amorphous SiO₂ surface with an OH density of 4.1 nm⁻², reaction [C2H3O2]* + RuCp2 → C5H5* + [C2H3O2]Ru(C5H5) (RuCp2 = bis(cyclopentadienyl)ruthenium) at a full inhibitor layer of acetic acid (bound by AcOH + OH* → C2H3O2* + H2O; 3.4 per nm²), at a gas pressure of 10 Pa, in a 1.45 nm² simulation cell by transition-state theory on HSE06-D3(BJ)//r²SCAN+rVV10 (remark: not checked against measurements; from a constrained structure, not a true saddle; one patch of a glass that a learned potential made; the slab has a lower form; with estimated vibrations) → log10 k_fwd (k_fwd in s⁻¹, adsorbed reactant) at 250 °C -28.3
oxygen adatom layer on the aluminum-terminated Al₃Ti(110) surface, simulation cell of 1.4 nm² in the surface plane by optB88-vdW//rev-vdW-DF2 (remark: not checked against measurements) → ΔEf per adsorbate at 0.7 nm^-2 vs. O₂(g), mean -4.42 eV
amorphous indium gallium oxide with an atomic In:Ga ratio of 1:1, O atom (bonded to 2 In and 1 Ga; 3.46 Å from the defect) at interstitial H (charge -1; as H on metal; nearest metals In at 1.7 Å, In at 2.0 Å, Ga at 3.2 Å, Ga at 3.5 Å and In at 3.5 Å) by r2SCAN (remark: such values missed their lab check; a learned potential made the glass; usually not the lowest form at this charge; includes a lasting rearrangement of the glass) → oxygen-17 quadrupolar coupling C_Q 5.14 MHz, electric field gradient asymmetry parameter 0.53
AlN(101̄0) surface with each top-layer Al capped by one NH₂ and each top-layer N by one H, band of the antisymmetric Hf-N stretch of N bonded to two C and Hf (mixed with the rock of CH3 bonded to N; one mode per cell) at the reacting site after the step N-H* + Hf(NMe2)4 → N-Hf(NMe2)3* + HNMe2, lateral cell size 0.9 nm² by PBEsol (remark: the product may have lower forms) → mean bond distance of the stretching bonds 2.083 Å
Ir(111), with a quarter layer of O in fcc hollows (2×2), I atom (bonded to 3 Ir of the surface) of reacted HfI4 (split into HfI3 (on Ir and O) and I (on Ir)), coverage 0.98 per nm² by r²SCAN on r²SCAN+rVV10 geometries (remark: other products may be lower) → ground-state partial charge on I from Bader analysis 0.10 e, I Bader charge (core-hole state, incl. hole charge) 0.21 e, adsorbate Bader electron gain in the core-hole state (overstates charge transfer) 0.92
lanthanum and niobium co-doped tetragonal-phase ZrO₂ (P42/nmc), at 3.12% and 3.12% of cation sites, respectively, fully relaxed, single Zr₃₀LaNbO₆₄ SQS by r²SCAN+rVV10 → V per cation 33.94 Å^3
an O vacancy near the interface of SiO2 on 4H-SiC(11-20), 3.0 Å into the amorphous SiO2 from interface 2, at a site bonded to 2 Si, Fermi level at the VBM of 4H-SiC, against O2 molecules by HISS (remark: one site in one model; not checked against measurements) → formation energy, charge state +2 5.25 eV, formation energy, charge state +1 6.30 eV, formation energy, charge state 0 6.09 eV
oxidation of the Si-Si linkage in SiH(SiH₃)₂-SiH₃ (a molecular model of silicon) in aqueous media with HOCl as the oxidant, microsolvated by 3 additional waters, 1 mol/L etchant, concerted oxidation by DLPNO-CCSD(T)/CBS//B3LYP-D4 plus ωB97M-V/SMD solvation (remark: this method missed its lab check; the change with temperature is unreliable) → log10(k_Eyring/s⁻¹) per bond at 80 °C with 1 mol/L etchant -5.3
Pca2_1 ZrO₂:(Gd,Sc) with 6.25% Gd and 6.25% Sc on the cation sublattice and 3.12% charge-compensating V_O on the O sublattice, stress-free, single Zr₂₈Gd₂Sc₂O₆₂ special quasirandom structure, collective polarization reversal through the Pbcm intermediate with oxygen crossing the cation planes by r²SCAN+rVV10 (remark: not checked against measurements; a more distorted form of the stress-free polar phase is lower) → polarization switching barrier 137.0 meV per formula unit, energy offset of the reversed-polarization state from the starting state, without dopant migration -2.3 meV per formula unit, ½ΔP on switching, c-axis component 70.0 μC/cm2
gas-phase dissociative electron attachment e⁻ + n-C4F9 → n-C3F7⁻ + CF2, parent molecule: nonafluorobutyl radical by r²SCAN-D4//ωB97X-D3(BJ) (remark: not checked against measurements) → thermochemical threshold Eth(0 K) 0.62 eV
w-GaN:In with In at 33.3% of cation sites, (0001) film, εxx = εyy = -1%, single SQS cell (Ga₃₂In₁₆N₄₈), single ferroelectric domain by PBEsol (remark: not checked against measurements) → C11 300 GPa, C12 132 GPa, C13 98 GPa, C33 331 GPa, C44 71 GPa
reaction Ru(MeCp)* + O* → Ru(cyclo[C(CH2)CHCHCHCH])* + OH* on Ru(0001) by rev-vdW-DF2 (remark: this method missed its lab check; no saddle was found on the path) → forward barrier on the proposed reaction coordinate, measured from the reactants adsorbed apart from each other 1.52 eV
amorphous HfO2 and amorphous SiO2 between TiN(001) electrodes with 1.7 more O per nm², Si atom (bonded to 5 O at 1.63 to 1.81 Å; bonded to the added O; 3.8 Å into the amorphous SiO2 from the electrode's outer plane) at interstitial O (2.0 Å into the amorphous SiO2 from the electrode's outer plane) in a stack by r2SCAN (remark: one small model of the interface) → Bader partial charge q of silicon (ground state) 3.36 e, number of extra electrons on the core-ionised atom in bands within approximately 1 eV of the Fermi level 0.00
substrate-free HfO₂ film 6 cation layers thick, cut parallel to the (001) plane of the monoclinic P21/c crystal, adsorbate-free (1 × 2) surface unit cell by r²SCAN+rVV10 (remark: the same calculation in HSE06 missed its lab check; the k-mesh can miss a band edge) → ionisation energy from the bulk band edge (mean of both faces) 8.06 eV
wurtzite GaN in P6₃mc, Cu_Ga, charge 0, spin 1, about Cs symmetry, nucleus: Ga with 4 N at 1.94 to 1.96 Å, 3.19 Å from the atom with the most spin, mean of 2 alike by HSE06 (remark: the isotropic part lacks core polarization) → gallium-69 hyperfine parameter along the principal axis of weakest coupling -21.1 MHz, ⁶⁹Ga A-tensor eigenvalue of intermediate magnitude -23.2 MHz, ⁶⁹Ga principal hyperfine coupling constant (largest in magnitude) -24.2 MHz
gaseous AlMe2(acac), name: (acetylacetonato)dimethylaluminium by ωB97M-V without VV10//ωB97X-D3(BJ) → electric dipole moment 4.69 D